Q: What does DFT (LDA) give for monoclinic ScYO3 (Cm)?
A: The average electron effective mass is 2.24 m0.

Task: estimate the DFT (LDA) result for zinc-blende SiGe(110) surface (5.9 Å film, hydrogen-capped).
Answer: electron affinity χ 3.37 eV

Q: What does SCAN give for Mo substituting for Zr (Mo_Zr) in C15 ZrV2 (1 in 8) (remark: doubtful: it includes the strain energy of another functional's geometry)?
A: The energy of substitution is -0.17 eV.

Task: estimate the DFT (LDA) result for hexagonal TaWC2 (P-6m2).
Answer: DOS within ~0.4 eV of E_F 0.474 states/eV per atom

Q: What does EAM (force field) give for L10 PdAu(110) surface (6.0 Å film)?
A: The surface energy is 1.31 J/m^2.

Q: What does DFT (LDA) give for rhombohedral NiFe(10-10) surface (R-3m) (5.8 Å film)?
A: The DOS within ~0.2 eV of E_F is 1.202 states/eV per atom, the degree of spin polarisation around E_F is -72.63 % and the largest atomic spin magnetic moment is 2.965 μB.

Q: What does PET-OMat-S (machine-learned potential) give for C11b MoSi2(001) surface (3.9 Å film)?
A: The surface energy is 2.17 J/m^2.

Task: estimate the DFT-r2SCAN result for Bi substituting for Sn (Bi_Sn) in orthorhombic SnSiO4 (C2221) (1 in 4).
Answer: calculated max. energy gap near E_F 2.025 eV and calculated energy of the lowest unoccupied state relative to the highest occupied state 0.845 eV